When Cs6BSb3 (P21/m) is calculated with r2SCAN+rVV10, the calculated band gap is 0.75 eV.

We ran DFT-r2SCAN on rhombohedral Sc2HfTaOs4 intermetallic (R-3m, no. 166) and found that its energy of formation is -0.63 eV per atom.

We ran r2SCAN+rVV10 on trigonal ordered Hg0.2Cd0.8Se (P3m1, no. 156) and found that its volume is 28.5 Å³ per atom.

When tetragonal Nb10Sc2Ba4O17F2 (I4/mmm, no. 139) is calculated with DFT-r2SCAN, the volume is 13.9 Å³ per atom.